Compound	Space group	System	Method	Remark	Overall reaction energy per atom removed [eV]
bulk solid LaCl3	P63/m	etch reaction LaCl3(s) + 2 CH3OH(g) → LaCl(OCH3)2(g) + 2 HCl(g)	RPBE//r2SCAN+rVV10	only r2SCAN+rVV10 has a lab check's verdict	2.47
bulk solid CuCl2	C2/m	etch reaction CuCl2(s) + 2 NH3(g) → Cu(NH2)2(g) + 2 HCl(g)	rev-vdW-DF2//r2SCAN+rVV10	only r2SCAN+rVV10 has a lab check's verdict	2.88
bare α-Al2O3(0001)	-	reaction Al* + 3 HCl(g) + 2 PEt3(g) → Al vacancy holding 3 H + AlCl3(PEt3)2(g) at a top Al atom (originally bonded to 3 O), 1.37 nm² cell	ωB97M-V//r2SCAN+rVV10	not checked against measurements	-3.64
GaF3(01-12) with one added GaF3 unit	-	reaction Ga* + 3 F* + 3 HI(g) → GaI3(g) + 3 HF(g) at the added Ga atom (originally bonded to 6 F), 2.01 nm² cell	r2SCAN+rVV10	this method missed its lab check on which materials etch	1.27
fluorinated bixbyite Y2O3(111), with 3.1 F per nm²	-	reaction Y* + 3 F* + 2 CO(g) → Y vacancy + YF3(CO)2(g) at a top Y atom (originally bonded to 3 O and 3 F), 1.94 nm² cell	HSE06-D3(BJ)//r2SCAN+rVV10	not checked against measurements	7.59
bulk solid MnCl2	R-3m	etch reaction MnCl2(s) + 2 CH3CN(g) → MnCl2(CH3CN)2(g)	HSE06-D3(BJ)//r2SCAN+rVV10	only r2SCAN+rVV10 has a lab check's verdict	0.90
(01-12) InF3 surface	-	reaction In* + 3 F* + H2O(g) → In vacancy + InF2(OH)(g) + HF(g) at a top In atom (originally bonded to 6 F), A = 1.17 nm² per surface cell	ωB97M-V//r2SCAN+rVV10	r2SCAN+rVV10 missed its lab check on which materials etch	5.12
β-PbF2(111)	-	reaction Pb* + 2 F* + 2 SiBr4(g) → Pb vacancy + PbBr2(g) + 2 SiFBr3(g) at a top Pb atom (originally bonded to 7 F), 1.35 nm² cell	r2SCAN+rVV10	this method missed its lab check on which materials etch; may include a rearrangement of the surface; the vacancy's form may be peculiar to r2SCAN+rVV10	0.52
bulk solid ZnF2	P42/mnm	etch reaction ZnF2(s) + 2 PMe3(g) → ZnF2(PMe3)2(g)	RPBE//r2SCAN+rVV10	only r2SCAN+rVV10 has a lab check's verdict	0.07
amorphous HfOF2 (a-HfOF2)	-	reaction Hf* + 4 F* + HNMe2(g) → Hf vacancy + HfF3(NMe2)(g) + HF(g) at a top Hf atom (originally bonded to 6 F), A = 1.39 nm² per surface cell	HSE06-D3(BJ)//r2SCAN+rVV10	r2SCAN+rVV10 missed its lab check on which materials etch; one site of one small amorphous model	3.58
bulk solid SnF4	I4/mmm	etch reaction SnF4(s) + 2 C2H6(g) → SnF2(C2H5)2(g) + 2 HF(g)	ωB97M-V//r2SCAN+rVV10	only r2SCAN+rVV10 has a lab check's verdict	2.89
(110) NiF2 surface	-	reaction Ni* + 2 F* + SiH4(g) → Ni vacancy + NiHF(g) + SiH3F(g) at a top Ni atom (originally bonded to 5 F), A = 1.20 nm² per surface cell	ωB97M-V//r2SCAN+rVV10	r2SCAN+rVV10 missed its lab check on which materials etch; a structure isn't fully relaxed	5.36
amorphous ZrF4 (a-ZrF4)	-	reaction Zr* + 4 F* + 2 CH3OH(g) → Zr vacancy + ZrF2(OCH3)2(g) + 2 HF(g) at a top Zr atom (originally bonded to 6 F), A = 1.39 nm² per surface cell	ωB97M-V//r2SCAN+rVV10	r2SCAN+rVV10 missed its lab check on which materials etch; one site of one small amorphous model	3.76
(-111) HfF4 surface	-	reaction Hf* + 4 F* + 4 Hhfac(g) → Hf vacancy + Hf(hfac)4(g) + 4 HF(g) at a top Hf atom (originally bonded to 6 F), A = 1.78 nm² per surface cell	r2SCAN+rVV10	this method missed its lab check on which materials etch	2.23
bulk solid CuCl	F-43m	etch reaction CuCl(s) + H2(g) → CuH(g) + HCl(g)	rev-vdW-DF2//r2SCAN+rVV10	only r2SCAN+rVV10 has a lab check's verdict	3.11